First-principles data

compound; symmetry; system; functional; result
Hg₂Sr₂PAs; P6̄m2, No. 187; -; DFT-r2SCAN; lowest ω_opt(Γ) (< 0 if imaginary) 31.10 cm⁻¹
Pt3Pd; I4/mmm; +1.5% biaxial strain in the (001) plane; rMS-RPBEl; mean atomic volume 15.0 Å³/atom
AlAgF₆; R3̄, No. 148; -; SevenNet-0 (machine-learned potential); heat of formation -2.15 eV atom⁻¹
AgCs₂As; Cmcm, No. 63; biaxial ε∥ = +1.5%, (001) plane; r2SCAN+D4; static dielectric constant ε0 11.5